DFT results

Crystal & Case & Method & Remark & Valence band offset of silicon with amorphous SiO2, as VBM of silicon minus VBM of the amorphous SiO2 [eV] & Conduction-band discontinuity ΔE_c, amorphous SiO2 minus Si [eV] \\
\hline
stack of SiO2 on Si(001) under 1.5% biaxial compression & IF2 & r2SCAN & one small model of the interface; the same calculation in HSE06 missed its lab check & 3.58 & 2.21 \\